Calculated properties

| compound | symmetry | case | theory | remark | quadrupole coupling eQVzz/h of ⁶⁹Ga [MHz] | net spin on the atom (in its Voronoi cell) [electrons] |
|---|---|---|---|---|---|---|
| wurtzite gallium mononitride | P63mc | defect pair of Fe substituting for Ga and Cd substituting for Ga, charge 0, spin 2, about C1 symmetry, nucleus: Ga with 4 N at 1.93 to 1.99 Å, 3.17 Å from the atom with the most spin | PBEsol on HSE06 geometries | - | 13.3 | 0.007 |
| β-gallia | C2/m | defect pair of a vacancy on the O sublattice and In substituting for Ga, charge +1, spin 1/2, on the Ga site with 4 O at a mean 1.84 Å and the O site with 3 Ga at a mean 1.91 Å, about Cs symmetry, nucleus: Ga with 4 O at 1.82 to 1.92 Å, 5.6 Å from the atom with the most spin | PBEsol on HSE06 geometries | this charge is never the stable one | 23.3 | 0.004 |